Simulation summary

## Rb4Pt3S5 (space group R-3)
DFT-r2SCAN results
V/N: 28.2 Å³/atom

## RhCuAl<sub>2</sub> (space group Fm-3m)
DFT-r2SCAN results
avg. imaginary dielectric constant from band-to-band transitions (800–2500 nm): 11.3
mean absorption cross section per unit volume of a small sphere in water at wavelengths from 700 to 1350 nm: 2.9 μm² per μm³
mean absorption cross section per unit volume of a small sphere in water at wavelengths from 400 to 700 nm: 25.6 μm² per μm³

## InSb2Se4Cl (space group C2/m)
r2SCAN+rVV10 results
V/N: 26.0 Å³/atom

## CsLaS<sub>2</sub> (space group R-3m)
r2SCAN+rVV10 results
ΔE<sub>f</sub>: -2.19 eV atom⁻¹

## BeZr6Cl12 (space group R-3)
DFT-HSE06 results
calculated bandgap: 1.71 eV

## BaZn2N2 (space group I41/amd), (102) surface
DFT-r2SCAN results
remark: may be polar
surface energy σ: 0.91 J/m^2

## MgZn<sub>4</sub>S<sub>5</sub> (space group Cmc2<sub>1</sub>)
Boltzmann equation in r2SCAN+rVV10 results
ratio of coherence conductivity κ<sub>c</sub> to total lattice thermal conductivity κ<sub>L</sub> at room temperature (BTE with the r2SCAN functional): 1.61 %
ratio of maximum to minimum directional lattice thermal conductivity at room temperature from the Boltzmann transport equation with the r2SCAN functional: 1.32
smallest principal value of the lattice thermal conductivity tensor at room temperature from the Boltzmann transport equation with r²SCAN: 14.32 W/mK
mean phonon Γ/ω at room temperature (r2SCAN BTE): 1.43 %
direction-averaged lattice thermal conductivity κ<sub>L</sub> at room temperature from dispersion-corrected r2SCAN: 16.8 W/mK

## Ca3BSb (space group Pm-3m), (100) surface
DFT-r2SCAN results
surface energy σ: 0.64 J/m^2

## VBO<sub>4</sub> (space group I-4)
DFT-HSE06 results
calculated bandgap: 4.50 eV

## Cd<sub>2</sub>AsI (space group P-4m2)
r2SCAN+rVV10 results
calculated bandgap: 1.02 eV

## BaIn2As2 (space group P63/mmc)
HSE06 with spin-orbit coupling results
SOC-included electronic gap at the HSE06 level: 0.27 eV
E<sub>inv</sub> (HSE06, negative for inverted bands): 0.27 eV

## Mg<sub>3</sub>Ga<sub>2</sub>SiO<sub>8</sub>(1 0 0) surface (space group P4<sub>3</sub>32)
DFT-r2SCAN results
valence band maximum below the vacuum level: 6.22 eV

## PtAg2H2 (space group Cmcm)
r2SCAN+D4 results
V/N: 12.1 Å³/atom

## PbSn2GeTe4 (space group Pm)
DFT-HSE06 results
calculated bandgap: 0.49 eV

## NaNiF<sub>5</sub> (space group P2<sub>1</sub>2<sub>1</sub>2<sub>1</sub>), wavelength: 193
HSE06 with independent particles results
absorption coefficient α at λ = 193 nm from the HSE06 band structure: 66.24 per μm
HSE06 high-frequency dielectric constant in the independent-particle approximation: 3.04
Abbe number from the HSE06 band structure: 12.6

## Ca<sub>2</sub>Zr<sub>7</sub>O<sub>16</sub>(2-1-13) surface (space group R-3)
DFT-r2SCAN results
valence band maximum below the vacuum level: 6.71 eV